Simulation summary

When an isolated pair of neutral Y and Sb atoms (lowest electronic state found, positive if the Sb end is positive) is calculated with scalar-relativistic r²SCAN, the dipole moment at a separation of 1.3 Å is -1.76 D, the dipole moment at a separation of 1.4 Å is -1.93 D, the dipole moment at a separation of 1.5 Å is -1.96 D, the dipole moment at a separation of 1.6 Å is -1.82 D, the dipole moment at a separation of 1.8 Å is -1.63 D and the dipole moment at a separation of 2 Å is -3.37 D. When an O atom (bonded to 3 In; 3.18 Å from the defect) at interstitial H (charge +1; as a hydroxyl; nearest metals In at 2.8 Å, In at 2.8 Å, Ga at 2.8 Å, In at 2.9 Å and Ga at 2.9 Å) in low-density a-InGaZnO4 (ρ = 4.75 g/cm³) is calculated with HSE06 on r²SCAN geometries (remark: such values missed their lab check; a learned potential made the glass), the ¹⁷O QCC (C_Q) is 5.80 MHz. We ran CCSD(T)//ωB97X-D3(BJ) on the gas-phase ion-pair formation e⁻ + SiCl2(OEt) → SiCl2⁻ + OEt⁺ (rearranged) + e⁻ (remark: not checked against measurements) and found that its thermochemical reaction threshold ΔE(0 K) is 8.22 eV. When Mg (Im-3m, no. 229) is calculated with r²SCAN+SOC (remark: not checked against measurements; the lattice has imaginary phonons at 295 K in one or more functionals), the Sharvin conductance per unit area through the (001) plane is 0.799 ×10¹⁵ S/m², the Sharvin conductance per unit area through the (110) plane is 0.820 ×10¹⁵ S/m², the Sharvin conductance per unit area through the (111) plane is 0.830 ×10¹⁵ S/m² and the direction-averaged specific Sharvin conductance is 0.823 ×10¹⁵ S/m².